Simulation summary

Within SevenNet-0 (machine-learned potential), MgTlO6I (space group #149) is found to have a lowest zone-center optical phonon frequency (negative if imaginary) of 97.80 cm-1.
the Rh-Ni-In compound Rh5NiIn6 (space group #10) was studied in PET-OMat-S (machine-learned potential), where its lowest zone-center optical phonon frequency (negative if imaginary) equals 60.22 cm-1.
Within PBEsol, the Nb-Rh-Co compound Nb2RhCo (space group #123) is found to have a lowest zone-center optical phonon frequency (negative if imaginary) of 118.0 cm-1.
the iridium silicide Ir2Si (space group #225) was studied in PET-OMAD-S (machine-learned potential), where its lowest zone-center optical phonon frequency (negative if imaginary) equals 150.7 cm-1.
Within MACE-MPA-0 (machine-learned potential), the scandium vanadium carbide Sc2VC2 (space group #15) is found to have a lowest zone-center optical phonon frequency (negative if imaginary) of 125.6 cm-1.
Within PET-OMat-S (machine-learned potential), HfSiC2 (space group #26) is found to have a lowest zone-center optical phonon frequency (negative if imaginary) of 85.19 cm-1.
Within PBEsol, Ag2SiAs2 (space group #122) is found to have a lowest zone-center optical phonon frequency (negative if imaginary) of -49.78 cm-1.
Within PBEsol, FeCo4Al3 (space group P4/mmm) is found to have a lowest zone-center optical phonon frequency (negative if imaginary) of 126.0 cm-1.
Within PBEsol, La4BBrCl4 (space group C2/m) is found to have a lowest zone-center optical phonon frequency (negative if imaginary) of 28.46 cm-1.
Within PBEsol, the Hf-Zn-In compound Hf2ZnIn (space group #123) is found to have a lowest zone-center optical phonon frequency (negative if imaginary) of 80.98 cm-1.
Within PBEsol, the In-Al compound In8Al (space group #139) is found to have a lowest zone-center optical phonon frequency (negative if imaginary) of 23.92 cm-1.
ordered AlAs0.4Sb0.6 (space group #160) was studied in PBEsol, where its lowest zone-center optical phonon frequency (negative if imaginary) equals 38.15 cm-1.
Within PBEsol, ordered CoGa0.8Al0.2 (space group #123) is found to have a lowest zone-center optical phonon frequency (negative if imaginary) of 84.69 cm-1.
Within PBEsol, CaYO2Cl (space group #12) is found to have a lowest zone-center optical phonon frequency (negative if imaginary) of 74.05 cm-1.
the gold rhodium oxide AuRhO2 (space group #194) was studied in PBEsol, where its lowest zone-center optical phonon frequency (negative if imaginary) equals 46.47 cm-1.
the lithium calcium silver phosphide Li2CaAg2P2 (space group #166) was studied in PBEsol, where its lowest zone-center optical phonon frequency (negative if imaginary) equals 72.36 cm-1.